{"formula": "natisite-type Na2TiGeO5", "case": "neutral Ge-site vacancy (VGe), 36-atom host supercell", "xc": "AM05+SOC", "calculated occupied-unoccupied gap [eV]": 1.065}
{"formula": "ordered Hg0.75Zn0.25S0.5Se0.5", "sg": "Pmm2, No. 25", "case": "As-on-Se substitution (AsSe), 1 out of 8", "xc": "r2SCAN meta-GGA", "calculated occupied-unoccupied gap [eV]": 0.000}
{"formula": "ordered Ga0.25Al0.75P0.25As0.75", "sg": "P3m1, No. 156", "case": "neutral As-site vacancy (VAs) (next to 3 Al and 1 Ga), 32-atom host supercell", "xc": "HSE06 hybrid DFT", "calculated occupied-unoccupied gap [eV]": 0.000}
{"formula": "MnFe2Al", "sg": "I4/mmm, No. 139", "case": "Sn-on-Mn substitution (SnMn), 1 out of 8", "xc": "BEEF-vdW", "remark": "doubtful: the moment doesn't fit the electron count, so bands are partly filled on this k-mesh", "calculated occupied-unoccupied gap [eV]": 0.000}
{"formula": "Ga6P3As2Sb", "sg": "Pm, No. 6", "case": "neutral P-site vacancy (VP) (site 2 of 3), 24-atom host supercell", "xc": "HSE06 hybrid DFT", "calculated occupied-unoccupied gap [eV]": 0.000}
{"formula": "chalcopyrite AgInSe2", "sg": "I-42d", "case": "Bi substituting for Ag, 1 in 8", "xc": "DFT (PBEsol)", "calculated occupied-unoccupied gap [eV]": 0.000}
{"formula": "1T-titanium disulfide", "case": "Re-on-Ti substitution (ReTi), 1 out of 9", "xc": "HSE06+D3(BJ)", "calculated occupied-unoccupied gap [eV]": 0.000}
{"formula": "Zn4As2Se", "sg": "Cmcm", "case": "Ge substituting for As (6-fold site), 1 in 8", "xc": "DFT-LDA", "calculated occupied-unoccupied gap [eV]": 0.000}
{"formula": "ordered CdGeP0.5As1.5", "sg": "C2, No. 5", "case": "Si-on-As substitution (SiAs) (site 1 of 2), 1 out of 12", "xc": "DFT-LDA", "remark": "doubtful: the moment doesn't fit the electron count, so bands are partly filled on this k-mesh", "calculated occupied-unoccupied gap [eV]": 0.000}
{"formula": "SnSi3Ge4", "sg": "Pm", "case": "neutral Sn vacancy (site 2 of 2), 32-atom cell", "xc": "GFN1-xTB (tight binding)", "calculated occupied-unoccupied gap [eV]": 0.000}
{"formula": "α-Al2O3", "sg": "R-3c", "case": "Mn substituting for Al, 1 in 16", "xc": "HSE06 hybrid DFT", "calculated occupied-unoccupied gap [eV]": 2.857, "cell spin magnetic moment [μ_B]": 4, "maximum site-projected spin moment [μ_B]": 3.732}
{"formula": "HfZrTiPd4As4", "sg": "Pm", "xc": "SG4", "calculated occupied-unoccupied gap [eV]": 0.000}
{"formula": "ordered In0.5Ga0.5As0.375Sb0.625", "sg": "Pmm2, No. 25", "case": "S-on-As substitution (SAs) (site 3 of 3), 1 out of 6", "xc": "HSE06 hybrid DFT", "calculated occupied-unoccupied gap [eV]": 0.000}
{"formula": "AlSBr", "sg": "C2/m, No. 12", "case": "Ge-on-Al substitution (GeAl), 1 out of 12", "xc": "HSE06+D3(BJ)", "calculated occupied-unoccupied gap [eV]": 0.914, "cell spin magnetic moment [μ_B]": 1, "maximum site-projected spin moment [μ_B]": 0.211}
{"formula": "carbon (C)", "sg": "R-3m, No. 166", "case": "substitutional S (SC) (site 1 of 2), 1.92% S doping", "xc": "r²SCAN+rVV10", "calculated occupied-unoccupied gap [eV]": 0.038}
{"formula": "Cu2HgSnS4", "sg": "I-42m", "case": "As substituting for Cu, 1 in 8", "xc": "DFT-LDA", "calculated occupied-unoccupied gap [eV]": 0.146}